Calculated properties

α-cristobalite SiO2(101) with 4.9 single Si-OH groups per nm², reaction O-SiH2(NEt2)* + H2O + H2O → O-SiH2(OH)* + HNEt2 + H2O (co-reactant's ligand exchange; following O-H* + SiH2(NEt2)2 → O-SiH2(NEt2)* + HNEt2; the grafted Si is bonded to one O of the surface), 1.63 nm² cell by ωB97M-V//r2SCAN+rVV10 with a CCSD(T) cluster correction (remark: not checked against measurements) => coadsorption energy of the two molecules prior to reaction (negative when bound) -1.02 eV, energy change on going from the separated reactants to the separated products -0.39 eV, E_rxn with the gaseous product still adsorbed, relative to the separated reactants -1.11 eV, total desorption energy for the two gaseous byproducts 0.72 eV
TiSi2 (titanium disilicide) in Fddd, freestanding 0.21-nm-thick (001)-oriented thin film, with a the shortest axis and c the longest, 1 atomic layer by RPBE on rescaled r2SCAN geometries (remark: not checked against measurements) => formation energy per atom relative to the parent bulk crystal at 0 K 1.450 eV per atom, excess energy per unit nominal surface area at 0 K 1.74 J m⁻²
Si–C scission (cluster: SiF3-CH3, model for: low-k SiCOH, etchant: aq. F⁻), 4 further explicit waters, etchant at 1 mol/L, associative path by LC-ωPBE-D3(BJ)/SMD//B3LYP-D4 (remark: this method missed its lab check) => G_rel of the reactant complex (RC) at 25 °C, with the infinitely separated reactants set to zero 36.2 kJ/mol, Gibbs free energy at 25 °C of adduct intermediate Int1 referenced to the infinitely separated reactants 3.2 kJ/mol, ΔG of TS2 vs. separated reactants (Si–O formation, 25 °C) 24.5 kJ/mol, G(INT2, adduct) − G(separated reactants) at 25 °C 22.9 kJ/mol, Gibbs energy of the third transition state relative to the separated reactants (Si-C breaks and H transfer, 25 °C) 122.2 kJ/mol, Gibbs free energy change from the separated reactants to the product complex at 25 °C -100.5 kJ/mol
oxygen vacancy (V_O) in amorphous indium gallium zinc oxide with In:Ga:Zn = 2:1:2, 161-atom sample no. 7 by HISS + transition-state theory with r2SCAN prefactors (remark: a learned potential made the glass; not checked against measurements; the highest saddle's energy is only estimated) => activation energy of diffusion for the defect in the +2 charge state, 100–400 °C 1.67 eV, base-10 logarithm of the diffusivity prefactor D0 in cm²/s in the +2 charge state, 100–400 °C 0.2
Re_Mo in free-standing monolayer 2H-MoS2 under 2% biaxial compressive strain by rev-vdW-DF2 (remark: not checked against measurements) => ΔHf(q = 0) vs hcp Re and bcc Mo 1.94 eV
amorphous InGaZnO4 (a-InGaZnO4), O atom (of a hydroxyl; neighbours Zn at 2.03 Å (which has 3 O), In at 2.26 Å (5 O), In at 2.27 Å (6 O); H at 0.987 Å; 0.99 Å from the defect) at an O vacancy holding two H (charge +2; as one H on metal and a hydroxyl; the missing O was bonded to 3 In and 1 Zn; nearest metals In at 1.8 Å, Zn at 2.0 Å, In at 2.4 Å, In at 2.6 Å and Ga at 3.5 Å) by HSE06 ΔSCF on r2SCAN geometries (remark: a learned potential made the glass; includes a lasting rearrangement of the glass; without the cell's charged background, about 0.2 eV higher per unit of positive charge) => ΔEB(O 1s) with respect to the pristine-film O average 1.97 eV
a 6-atom Mo cluster on hydroxylated α-Al2O3(0001), with 15.3 bridging OH per nm², lowest form found, unreacted with the surface by rev-vdW-DF2 (remark: the same calculation in r2SCAN+rVV10 missed its lab check; rests on an intact structure that is metastable against reacting with the surface) => energy released per atom when isolated adatoms aggregate into the cluster (positive if exothermic) 3.46 eV, binding energy of one atom to the rest of the adsorbed cluster, relative to an isolated adatom (positive if bound) 4.51 eV, energy per metal atom referenced to the bulk phase of the metal 2.78 eV, E_bind per atom, free-atom reference (positive = stable) 3.98 eV, splitting energy into 4-atom + 2-atom adsorbed clusters 4.57 eV, splitting energy into 3-atom + 3-atom adsorbed clusters 5.60 eV
Si(100)-(2×1), with one H on each dimer atom, reaction Ru(dmbd)(CO)3 → Ru(dmbd)(CO)2* + CO (Ru(dmbd)(CO)3 = tricarbonyl(2,3-dimethylbutadiene)ruthenium), 1.18 nm² cell, gas at 10 Pa by transition-state theory on HSE06-D3(BJ)//r2SCAN+rVV10 (remark: not checked against measurements; with estimated vibrations) => Arrhenius activation energy for desorption of the gaseous product at 250 °C 0.16 eV, log10(k_des/s⁻¹) of the gaseous product at 250 °C 10.8
interstitial Ga in amorphous Si2N2O, mean over cells' lowest sites by DD-PBE0 on r2SCAN geometries (remark: not checked against measurements; a learned potential made the glass; the guest binds to a flaw of the glass in some cells) => trap level Et − Ev (+/3+) 1.17 eV
gaseous InBr2I, name: dibromoiodoindium by binary-encounter-Bethe (BEB) theory on Hartree-Fock orbitals with an ωB97M-V threshold (remark: not checked against measurements) => total electron-impact ionization cross section Q_ion(10 eV) 0.00161 Å², total electron-impact ionization cross section Q_ion(12 eV) 0.766 Å², total electron-impact ionization cross section Q_ion(15 eV) 3.66 Å², total electron-impact ionization cross section Q_ion(20 eV) 7.91 Å², total electron-impact ionization cross section Q_ion(30 eV) 12.6 Å², total electron-impact ionization cross section Q_ion(50 eV) 15.8 Å²
single gas-phase pair of neutral Si and Rb atoms, lowest electronic state found, spin-unrestricted by scalar-relativistic ωB97M-V (remark: unlike r2SCAN's) => net number of unpaired electrons at 0.45 Å 1, net number of unpaired electrons at 0.5 Å 1, net number of unpaired electrons at 0.6 Å 1, net number of unpaired electrons at 1 Å 1, net number of unpaired electrons at 2.2 Å 1
non-crystalline AlOF, reaction Al* + 3 F* + 3 Zn(C2H5)2(g) → Al vacancy + Al(C2H5)3(g) + 3 ZnF(C2H5)(g) at a top Al atom (originally bonded to 4 F and 2 O), in a rebuilt form of the surface, 1.39 nm² cell by r2SCAN+rVV10 (remark: this method missed its lab check on which materials etch; one site of one small amorphous model) => total reaction energy per atom removed 7.90 eV
gas-phase ion-pair formation e⁻ + SiCl3(OiPr) → SiCl3⁻ + OiPr⁺ (rearranged) + e⁻ by r2SCAN-D4//ωB97X-D3(BJ) (remark: not checked against measurements) => 0 K thermochemical threshold energy 7.76 eV
diamond-cubic germanium in Fd-3m, Ti on a lattice site (Ti(Ge)), neutral by r²SCAN => separation between the titanium atom and each of its 4 nearest germanium atoms 2.52 angstrom, harmonic titanium–germanium stretch constant for the 4 closest germanium atoms 7.5 eV/Å²
C11b WSi2 with Ru substituted on W sites at the (112)[1-10] symmetric tilt grain boundary, one solute atom per 0.82 nm² by GGA-PBEsol (remark: not checked against measurements) => Rice-Wang strengthening energy per solute atom (positive = strengthening, negative = embrittling), solute in its most stable site on either fracture surface -1.07 eV
pseudomorphic Ir on Pd(111) by RPBE (remark: the same calculation in r2SCAN+rVV10 missed its lab check on wetting; the slab's magnetism may be an artefact) => energy cost per film atom of growing monolayer 1 from strain-free bulk metal (negative when wetting is favoured) 0.69 eV, Δγ for the first monolayer, bulk-metal reference 1.60 J m⁻², first-layer binding energy per atom with respect to isolated gas-phase atoms (positive if bound) 5.84 eV, subsurface burial energy of the first monolayer, per atom (negative if burial is favored) -0.39 eV
hydroxylated β-Ga2O3(010) (initially 5.8 terminal and 5.8 bridging OH/nm²) with 5.8 OH/nm² replaced by Br, reaction OH(surface) + 1/2 Br2(g) → Br(surface) + 1/2 O2(g) + 1/2 H2(g), 1.37 nm² cell by rev-vdW-DF2//r2SCAN+rVV10 (remark: not checked against measurements) => ΔEr averaged over coverage from 0 to this value 1.54 eV
B-doped m-Hf0.5Zr0.5O2 (P21/c), 12.5 cat% B, with 3.12% compensating O vacancies, stress-free, one quasi-random Hf14Zr14B4O62 cell by HSE (remark: not checked against measurements) => calculated bandgap energy (counting any defect levels) 5.46 eV
Al-terminated θ-CuAl2(110) with 8.0 N atoms per nm², deposited at random and annealed, mean of 2 samples, cut with its top layer 1.35 Å above the next (Al) layer, termination variant 1, 163 Å² surface cell by r²SCAN (remark: not checked against measurements) => fraction of reflected electrons with conserved in-plane wavevector 0.29, interband share of electron reflection 0.48
In-Ga-Zn oxide (amorphous, 10:1:1 metal atomic ratio), O atom (bonded to 3 In and 1 Ga at 1.92 to 2.43 Å), defect-free, quenched sample 2 by HSE06 on r2SCAN geometries (remark: such values missed their lab check; a learned potential made the glass) => ¹⁷O NMR quadrupolar coupling parameter C_Q 2.40 MHz
surface-hydroxylated bixbyite-structured In2O3(111) bearing 3.4 bridge-bonded OH per nm², C atom (in C9H24HfN3; bonded to 3 H and N; C-N 1.45 Å) of the adsorbed product of the step O-H* + Hf(NEtMe)4 → O-Hf(NEtMe)3* + HNEtMe, coverage 0.56 per nm² by PBEsol ΔSCF on r2SCAN+rVV10 geometries (remark: not checked against measurements; the product may have lower forms) => binding-energy offset of the C 1s photoemission line from that of C bonded to one N and 3 H in Hf(NMeEt)4 gas -1.10 eV
interstitial Rh in amorphous SiO2, charge +2, Fermi level at mid-gap, mean over cells' lowest sites by r2SCAN+rVV10 on r2SCAN geometries (remark: not checked against measurements; a learned potential made the glass) => incorporation energy with respect to bulk Rh 6.03 eV, E_sol vs. isolated Rh atom 0.24 eV
wurtzite ZnO in P63mc, Ta on Zn's site, charge +3, atom: O with 1 Ta at 1.90 Å and 3 Zn at 2.08 to 2.21 Å, 1.9 Å from the defect by HSE06 ΔSCF on r2SCAN geometries (remark: such values missed their lab check) => O 1s XPS chemical shift relative to the defect-free host 2.29 eV
interstitial H near the interface of orthorhombic Hf0.5Zr0.5O2(100) on amorphous SiO2, 0.9 Å into the amorphous SiO2 from interface 1, bonded to 1 O at charge +1, bonded to 1 Si at charge -1 by HSE (remark: one site in one model) => net magnetic moment (spin only) in charge state -1 0.00 Bohr magnetons, H–Si bond length, the shortest bond of the H atom, in charge state -1 1.479 angstrom, net atomic charge on the H atom from IAO population analysis, charge state -1 -0.17 e